Computed values

r2SCAN meta-GGA run on Zn segregated at the Σ3 (111)[1-10] symmetric tilt grain boundary in fcc Ir, lowest-energy site, one solute atom per 0.77 nm² finished: shortest Zn-Ir distance from the solute = 2.72 Å, Bader charge of the Zn solute = 0.69 e, Voronoi volume of the Zn solute = 14.3 Å³